Compound  Space group  Case  Functional  Remark  γ_surf [J/m^2]
orthorhombic V4WRu(100) surface  Cmmm  8.4 Å thick film  r2SCAN  -  3.07
tetragonal Ti3NbRu4(110) surface  P4/mmm  10.8 Å thick film  PBEsol  -  2.68
Ta2Ni3  P4/nmm  (110) surface, 4.4 Å film  HSE06  doubtful: it includes the strain energy of another functional's geometry  2.33
La2AgSi  P21/m  (010) surface, 8.8 Å film  LDA  doubtful: it includes the strain energy of another functional's geometry  1.10
monoclinic In5N2P3(010) surface  Cm  7.8 Å thick film  r2SCAN  -  0.75
tetragonal Ca5Ag4Zn(101) surface  P4/mmm  3.6 Å thick film  PET-OMat-S (machine-learned potential)  -  0.65
tetragonal Y3Ag2In(101) surface  P4/mmm  13.7 Å thick film  PBEsol  -  1.30
tetragonal LaPtGe3(100) surface  I4mm  6.7 Å thick film  HSE06  doubtful: it includes the strain energy of another functional's geometry  0.87
rhombohedral Sc4Pt2AuAg(11-20) surface  R-3m  9.3 Å thick film  r2SCAN  -  1.25
monoclinic SrZnSn2(010) surface  P2_1/m  13.5 Å thick film  PBEsol  -  0.62
triclinic Ag5In2Sn2(010) surface  P-1  15.2 Å thick film  PBEsol  -  0.67
tetragonal Ti5Rh4Pt(101) surface  P4/mmm  5.7 Å thick film  PET-OMat-S (machine-learned potential)  -  2.05
Pb4SnSe5  C2/m  (100) surface, 18.6 Å film  PBEsol  -  0.44
hexagonal RbLuO2(11-20) surface  P6_3/mmc  5.1 Å thick film  vdW-DF-C09  doubtful: it includes the strain energy of another functional's geometry  1.39
trigonal Ru2IrO6(10-11) surface  P-3m1  11.2 Å thick film  HSE06  doubtful: it includes the strain energy of another functional's geometry  0.72
trigonal TlMnSbI6(11-20) surface  P312  3.8 Å thick film  r2SCAN+rVV10  doubtful: it includes the strain energy of another functional's geometry  0.20
ScPt3Al2  P63/mmc  (10-10) surface, 3.7 Å film  r2SCAN  -  1.95
NbSi  P213  (001) surface, 5.0 Å film  HSE12s+SOC  doubtful: it includes the strain energy of another functional's geometry  2.07
rhombohedral Fe3AlGe(10-11) surface  R-3m  8.4 Å thick film  MACE-MPA-0 (machine-learned potential)  -  1.64
orthorhombic SrZn(001) surface  Pnma  6.2 Å thick film  r2SCAN  -  0.55
tetragonal Zr4PtCu(110) surface  P4/mmm  7.0 Å thick film  EAM (force field)  -  1.63
monoclinic Hf2TiN2(001) surface  C2/m  22.5 Å thick film  HSE06  doubtful: it includes the strain energy of another functional's geometry  2.47
rhombohedral LaPdAuAg(11-20) surface  R3m  11.5 Å thick film  HSE06  doubtful: it includes the strain energy of another functional's geometry  0.93
tetragonal Hf2Pd3Ag(110) surface  P4mm  4.8 Å thick film  HSE06  doubtful: it includes the strain energy of another functional's geometry  1.55
rhombohedral HfTi2C2(11-20) surface  R-3m  9.4 Å thick film  HSE06  doubtful: it includes the strain energy of another functional's geometry  2.97
cubic PtSbSe(001) surface  P2_13  12.7 Å thick film  MACE-MPA-0 (machine-learned potential)  -  0.44
tetragonal CoPt2(100) surface  I4/mmm  4.0 Å thick film  vdW-DF-cx  doubtful: it includes the strain energy of another functional's geometry  2.85
tetragonal TiNb4C4(001) surface  I4/m  6.7 Å thick film  HSE06  doubtful: it includes the strain energy of another functional's geometry  1.84
Cd2Zn3Se5  I-4m2  (100) surface, 8.2 Å film  PET-MAD-S 1.6+D3(BJ) (machine-learned potential)  -  0.52
orthorhombic YSc2N3(100) surface  Pmmn  8.1 Å thick film  PET-OMAD-S (machine-learned potential)  -  2.69
SrNiH6  R-3m  (11-20) surface, 11.6 Å film  LDA  doubtful: it includes the strain energy of another functional's geometry  0.73
TaO  Pm-3m  (110) surface, 15.8 Å film  AM05  doubtful: it includes the strain energy of another functional's geometry  2.97